Simulation summary

compound; space group; method; magnetic moment per atom [μ_B/atom]
Ba2NpAmO6; Fm-3m; r2SCAN; 0.00